Calculations on PtPdNi$_2$ intermetallic [C2/m, monoclinic] with PBEsol yield a lattice constant a of 8.489 Å, a lattice constant b of 2.666 Å, a lattice constant c of 4.618 Å, a density of 13.54 g/cm³, a mean distance to the nearest neighbour of 2.583 Å and a β of the conventional cell of 100.4 °. With PBE, we obtain for cesium bismuth tantalum chloride (Cs$_4$BiTaCl$_{12}$) [P-3m1, trigonal] (remark: doubtful) a lattice constant c of 13.19 Å.